compound & symmetry & system & method & remark & result \\
\hline
4H-SiC & P63mc & Au on Si's site, on the hexagonal site of Si, net spin 1 μB at charge -2 and 0 μB at charge -3 & DD-r2SCAN & such values missed their lab check & Franck–Condon energy E$_{FC}$ in final charge state -2, from the ground-state geometry of initial charge state -3 0.26 eV; Huang–Rhys factor in charge state -2, starting from the geometry of charge state -3 3.4; effective phonon energy at charge -2, -2/-3 configuration coordinate 64 meV; Franck–Condon energy E$_{FC}$ in final charge state -3, from the ground-state geometry of initial charge state -2 0.26 eV; Huang–Rhys factor in charge state -3, starting from the geometry of charge state -2 3.4; effective phonon energy at charge -3, -2/-3 configuration coordinate 66 meV \\
monoclinic HfO2 & P21/c & interstitial Mo, net spin 2 μB at charge +2 and 1 μB at charge +1, in a metastable form at charge +1 & HISS & such values missed their lab check & Franck–Condon energy E$_{FC}$ in final charge state +2, from the ground-state geometry of initial charge state +1 0.96 eV; Huang–Rhys factor in charge state +2, starting from the geometry of charge state +1 23; effective phonon energy at charge +2, +2/+1 configuration coordinate 34 meV; Franck–Condon energy E$_{FC}$ in final charge state +1, from the ground-state geometry of initial charge state +2 0.94 eV; Huang–Rhys factor in charge state +1, starting from the geometry of charge state +2 23; effective phonon energy at charge +1, +2/+1 configuration coordinate 33 meV \\
alpha-quartz SiO$_{2}$ & - & hydrogen-arsenic pair ($\mathrm{H_{i}}$–$\mathrm{As_{Si}}$), net spin 1 μB at charge -1 and 0 μB at charge -2, in a metastable form at charge -2 & HISS & it has rearranged away from the named sites; one charge is never the lowest (negative U); the pair isn't bound at some charges; such values missed their lab check & Franck–Condon energy E$_{FC}$ in final charge state -1, from the ground-state geometry of initial charge state -2 1.27 eV; Huang–Rhys factor in charge state -1, starting from the geometry of charge state -2 52; effective phonon energy at charge -1, -1/-2 configuration coordinate 19 meV; Franck–Condon energy E$_{FC}$ in final charge state -2, from the ground-state geometry of initial charge state -1 1.36 eV; Huang–Rhys factor in charge state -2, starting from the geometry of charge state -1 51; effective phonon energy at charge -2, -1/-2 configuration coordinate 21 meV \\
ZnGaInO$_{4}$ & P2/m & antimony on the gallium site ($\mathrm{Sb_{Ga}}$), with its cations ordered, net spin 0 μB at charge +2 and 1 μB at charge +1 & hybrid DFT (HSE06) & one charge is never the lowest (negative U); from an extrapolated curve; such values missed their lab check & Franck–Condon energy E$_{FC}$ in final charge state +1, from the ground-state geometry of initial charge state +2 0.90 eV; Huang–Rhys factor in charge state +1, starting from the geometry of charge state +2 30 \\
β-Si$_{3}$N$_{4}$ & P6$_{3}$/m & silver at an interstitial site ($\mathrm{Ag_{i}}$), net spin 0 μB at charge -1 and 1 μB at charge -2 & HISS & one charge is never the lowest (negative U); from an extrapolated curve; such values missed their lab check & Franck–Condon energy E$_{FC}$ in final charge state -2, from the ground-state geometry of initial charge state -1 2.64 eV \\
diamond cubic Si & Fd$\bar{3}$m & substitutional palladium ($\mathrm{Pd_{Si}}$), net spin 0 μB at charge 0 and 1 μB at charge -1 & hybrid DFT (HSE06) & the spin is unsure; such values missed their lab check & Franck–Condon energy E$_{FC}$ in final charge state 0, from the ground-state geometry of initial charge state -1 0.15 eV; Huang–Rhys factor in charge state 0, starting from the geometry of charge state -1 8.9; effective phonon energy at charge 0, 0/-1 configuration coordinate 17 meV; Franck–Condon energy E$_{FC}$ in final charge state -1, from the ground-state geometry of initial charge state 0 0.15 eV; Huang–Rhys factor in charge state -1, starting from the geometry of charge state 0 13; effective phonon energy at charge -1, 0/-1 configuration coordinate 12 meV \\
wurtzite GaN & - & silver at an interstitial site ($\mathrm{Ag_{i}}$), net spin 1 μB at charge +2 and 0 μB at charge +1 & DFT (r2SCAN) & one charge would lose its carrier to a band; from an extrapolated curve; such values missed their lab check & Franck–Condon energy E$_{FC}$ in final charge state +2, from the ground-state geometry of initial charge state +1 0.36 eV; Huang–Rhys factor in charge state +2, starting from the geometry of charge state +1 11 \\